Calculated properties

tetragonal Ag1 Nb1 Pt6 (P4/mmm, No. 123) by DFT (r2SCAN) => unscreened plasma energy of free electrons 4.60 eV, least unscreened plasma energy over polarisations 3.96 eV, sunlight absorbed by an opaque piece 35 %, daylight through a 10 nm film 9 %, width of hyperbolic range 0.00 eV, mean interband ε2 from 800 to 2500 nm 43
triclinic C5H10N2O8Zn (P-1, No. 2) by r2SCAN+rVV10 => mean Bader charge (N) -0.78 e, mean Bader charge (H) 0.58 e, mean Bader charge (Zn) 1.44 e, mean Bader charge (C) 0.88 e, mean Bader charge (O) -1.26 e
LaSc3Al8 (R3m) by DFT (r2SCAN) => plasma frequency 3.10 eV, rms Fermi velocity 3.49 ×10⁵ m/s, resistivity times mean free path 19.4 ×10⁻¹⁶ Ω m², lowest plasma frequency 2.68 eV, highest plasma frequency 3.29 eV, resistivity times mean free path along best axis 17.4 ×10⁻¹⁶ Ω m²
monoclinic Al1 H8 Na2 Pu1 (P2/m, No. 10) by DFT (r2SCAN) => volume 10 Å³ per atom